## Ta2PdS6 [C2/m, #12], freestanding sheet, 2L
DFT-PBE results
remark: doubtful: the k-mesh, or the interpolation on it, may be too coarse
N(E) within ~0.2 eV of E_F: 0.144 states/eV per atom

## NbHfSe2Te2 [P2/m, #10], freestanding sheet, layer count 1
DFT-PBEsol results
N(E) within ~0.2 eV of E_F: 0.545 states/eV per atom

## C14 TaCr2 (10-10), t_film = 12.6 Å
DFT-PBEsol results
remark: doubtful
N(E) within ~0.2 eV of E_F: 1.145 states/eV per atom

## B2 ruthenium aluminide (110), t_film = 10.5 Å
DFT (LDA) results
N(E) within ~0.2 eV of E_F: 0.906 states/eV per atom

## RuCuAl4 (11-20) [R-3m, #166], t_film = 6.1 Å
DFT-PBE results
N(E) within ~0.2 eV of E_F: 0.618 states/eV per atom

## Fe (iron) [Fm-3m, #225]
DFT-PBEsol results
remark: doubtful
N(E) within ~0.2 eV of E_F: 1.627 states/eV per atom
Fermi-surface average of v_F: 3.753 10⁵ m/s
maximum site-projected spin moment: 0.000 Bohr magnetons
experiment: Fe (fcc, Fm-3m): ordered moment = 0.7 μB (for Fe, metastable fcc phase)

## NbNiSi (110) [F-43m, #216], t_film = 4.0 Å
DFT-PBE results
N(E) within ~0.2 eV of E_F: 1.224 states/eV per atom

## ZnBi (010) [Pbca, #61], t_film = 12.2 Å
WC results
remark: doubtful
N(E) within ~0.2 eV of E_F: 0.103 states/eV per atom

## CdI2-type iridium ditelluride, freestanding sheet, 3L
DFT (LDA) results
N(E) within ~0.2 eV of E_F: 0.683 states/eV per atom

## Hf4CN3 (010) [C2/m, #12], t_film = 6.5 Å
DFT-PBE results
N(E) within ~0.2 eV of E_F: 0.526 states/eV per atom

## HfTe2 (hafnium ditelluride) [P-3m1, #164], freestanding sheet, 2L
DFT (LDA) results
N(E) within ~0.2 eV of E_F: 0.284 states/eV per atom

## rock salt niobium monocarbide (110), t_film = 11.0 Å
DFT-PBEsol results
N(E) within ~0.2 eV of E_F: 0.392 states/eV per atom